{"compound": "Na₃SrYSe₄", "space_group": "P4̄3m", "method": "PET-OMat-S (machine-learned potential)", "formation energy [eV/atom]": -1.3}
{"compound": "NaCl-type KI", "system": "at 8 GPa", "method": "HSE06@PBE", "calculated E_gap [eV]": 5.1, "experimental value": "KI (Fm-3m) at ambient pressure: band gap 6.34 eV"}
{"compound": "LaBiAl2O6", "space_group": "P4/mmm", "system": "on the lattice of LaYAl2O6", "method": "DFT-PBEsol", "remark": "doubtful", "hole eff. mass (directional harmonic avg.) [m₀]": 1.168}
{"compound": "Pb2Zn2S3Te", "space_group": "P3m1", "method": "DFT-PBE", "hole eff. mass (directional harmonic avg.) [m₀]": 0.641}